First-principles data

| Crystal | Symmetry | Case | Method | Result |
|---|---|---|---|---|
| AlP | F-43m | Mg substituting for Al at the Al core of a 30° Shockley partial, Burgers vector 1/6⟨112⟩, line along ⟨110⟩, glide plane (111), core structure: glide set, with its core atoms paired along the line, one defect per 15.5 Å of line | DFT (r2SCAN) | nearest-neighbor distance of Mg at the dislocation core, charge state +1 2.42 Å; Löwdin Q(Mg), core site, charge state +1 1.45 e; separation between the most favourable binding site and the centre of the dislocation core in charge state +1 0.5 Å; percentage excess in Voronoi volume, in the pristine core, at its preferred site in charge state +1 4.0 % |
| Nb | Im-3m | substitutional Mg (Nb site) at the 1/2⟨111⟩ dislocation of screw character, slip vector 1/2⟨111⟩, line sense along ⟨111⟩, one defect per 8.5 Å of dislocation length | DFT (PBEsol) | distance between Mg and its closest neighboring atom at the core 2.80 Å; net charge of Mg at the dislocation core from Löwdin population analysis 1.16 e; core-centre distance of the minimum-energy site 1.4 Å; excess Voronoi volume of the lowest-energy site, evaluated in the undecorated dislocation core 2.8 % |